According to PBEsol+DMFT, rhombohedral Ba6Ni5O15 (#155) has a largest screened d-shell local moment in the paramagnetic phase of 1.924 μB and a largest instantaneous d-shell magnetic moment of 1.950 μB.

At the PBEsol+DMFT level, monoclinic FeBSi (#12) shows a largest screened d-shell local moment in the paramagnetic phase of 0.484 μB, a largest instantaneous d-shell magnetic moment of 1.690 μB and a mass enhancement m*/m of 1.967.

According to PBEsol+DMFT, monoclinic Ni3S (#12) (sheared by +3.6% between the [010] and [100] axes) has a largest screened d-shell local moment in the paramagnetic phase of 0.185 μB, a largest instantaneous d-shell magnetic moment of 1.024 μB and a mass enhancement m*/m of 1.711.

According to PBEsol+DMFT, cubic Pb2NbIrO6 (#225) has a largest screened d-shell local moment in the paramagnetic phase of 0.000 μB and a largest instantaneous d-shell magnetic moment of 1.419 μB.

At the PBEsol+DMFT level, orthorhombic Mn4RuGe (#65) shows a largest screened d-shell local moment in the paramagnetic phase of 1.625 μB, a largest instantaneous d-shell magnetic moment of 2.537 μB and a mass enhancement m*/m of 2.782.

At the PBEsol+DMFT level, monoclinic MnPdNi (#12) (at a pressure of 7.5 GPa) shows a largest screened d-shell local moment in the paramagnetic phase of 3.741 μB and a largest instantaneous d-shell magnetic moment of 3.862 μB.

According to PBEsol+DMFT, trigonal MoSn3S8 (#156) has a largest screened d-shell local moment in the paramagnetic phase of 0.649 μB, a largest instantaneous d-shell magnetic moment of 1.974 μB and a mass enhancement m*/m of 1.565.

According to PBEsol+DMFT, MnFeCo3Ni3 (Cccm) has a largest screened d-shell local moment in the paramagnetic phase of 2.895 μB and a largest instantaneous d-shell magnetic moment of 3.239 μB.

According to PBEsol+DMFT, tetragonal Co2Pt2PdNi (#99) ((001) in-plane biaxial strain of +1.5%) has a largest screened d-shell local moment in the paramagnetic phase of 1.654 μB, a largest instantaneous d-shell magnetic moment of 1.916 μB and a mass enhancement m*/m of 3.635.

According to PBEsol+DMFT, rhombohedral MoCo3 (#166) has a largest screened d-shell local moment in the paramagnetic phase of 0.268 μB, a largest instantaneous d-shell magnetic moment of 1.772 μB and a mass enhancement m*/m of 1.540.

According to PBEsol+DMFT, monoclinic NbPt4Se10 (#12) has a largest screened d-shell local moment in the paramagnetic phase of 0.419 μB, a largest instantaneous d-shell magnetic moment of 1.723 μB and a mass enhancement m*/m of 1.213.

According to PBEsol+DMFT, C15 TiCo2 (Fd-3m) has a largest screened d-shell local moment in the paramagnetic phase of 0.226 μB, a largest instantaneous d-shell magnetic moment of 1.634 μB and a mass enhancement m*/m of 1.401.